Si12C11 in C222, start: r²SCAN by G0W0@r2SCAN => minimum direct G0W0 band gap (r2SCAN starting point) 2.76 eV, minimum direct gap minus fundamental gap from G0W0 on top of r2SCAN 0.75 eV
YLiO₂ in R3̄m, no. 166 by G0W0@r2SCAN => minimum direct G0W0 band gap (r2SCAN starting point) 5.70 eV, minimum direct gap minus fundamental gap from G0W0 on top of r2SCAN 0.11 eV
LuLiO₂ in R3̄m, no. 166 by G0W0@r2SCAN => minimum direct G0W0 band gap (r2SCAN starting point) 7.09 eV, minimum direct gap minus fundamental gap from G0W0 on top of r2SCAN 0.29 eV
Ac₃Sb₂N in Pnma, no. 62, start: r²SCAN by G0W0@r2SCAN => minimum direct G0W0 band gap (r2SCAN starting point) 0.67 eV, minimum direct gap minus fundamental gap from G0W0 on top of r2SCAN 0.00 eV
MoV₂O₈ in Cmm2, no. 35, start: r²SCAN by G0W0@r2SCAN => minimum direct G0W0 band gap (r2SCAN starting point) 2.63 eV, minimum direct gap minus fundamental gap from G0W0 on top of r2SCAN 0.44 eV